An O atom (bonded to 2 Si at 1.61 to 1.62 Å with an angle of 129°; 4.8 Å from the defect's centre; 6.1 Å into the amorphous SiO2 from the other interface) at interstitial H (charge -1; 5.2 Å into the amorphous SiO2 from the interface) in a stack of monoclinic HfO2(001) on amorphous SiO2 was studied in PBEsol ΔSCF on HSE06 geometries (remark: atoms' shifts narrowly missed their lab check; one small model of the interface), where its O 1s binding energy shift with respect to the same atom without the defect equals -0.51 eV, its initial-state part of the defect-induced O 1s BE shift (same atom, with vs. without the defect) equals -0.50 eV and its core-hole screening contribution to the O 1s shift with respect to the same atom in the absence of the defect equals -0.01 eV.
An O atom (bonded to 1 H at 0.99 Å, 1 Zn at 1.99 Å and 1 In at 2.02 Å; bonded to the added H; 2.1 Å into the amorphous InGaZnO4 from the interface) at Si on Ga's site with added H (charge +2; 2.6 Å into the amorphous InGaZnO4 from the interface) in a stack of bilayer of a-HfO2 on top of a-InGaZnO4 was studied in r2SCAN ΔSCF on HSE06 geometries (remark: atoms' shifts narrowly missed their lab check; one small model of the interface; includes a wider rearrangement of the stack), where its O 1s binding energy shift with respect to the same atom without the defect equals 1.64 eV.
An O atom (bonded to 2 Si at 1.59 Å with an angle of 145°; 4.7 Å from the defect's centre; 5.8 Å into the amorphous SiO2 from the other interface) at an O vacancy (charge 0; 3.0 Å into the amorphous SiO2 from the interface) in a stack of orthorhombic Hf0.5Zr0.5O2(100) slab supported on non-crystalline SiO2 was studied in r2SCAN ΔSCF on HSE06 geometries (remark: atoms' shifts narrowly missed their lab check; one small model of the interface; the alloy is an ordered stand-in), where its O 1s binding energy shift with respect to the same atom without the defect equals -0.06 eV.
Within HSE06 ΔSCF on r2SCAN geometries, an O atom (of a hydroxyl; neighbours In at 2.14 Å (which has 4 O), In at 2.20 Å (5 O), In at 2.58 Å (6 O); H at 1.002 Å; 1.0 Å from the defect) at an O vacancy holding two H (charge +2; as one H on metal and a hydroxyl; the missing O was bonded to 3 In; nearest metals In at 1.9 Å, In at 2.2 Å, In at 2.7 Å, In at 3.1 Å and In at 3.3 Å) in amorphous In-Zn oxide (In:Zn = 5:1) (remark: a learned potential made the glass; without the cell's charged background, about 0.2 eV higher per unit of positive charge) is found to have an O 1s core-level shift (CLS) from the mean O binding energy in the pristine film of 1.32 eV.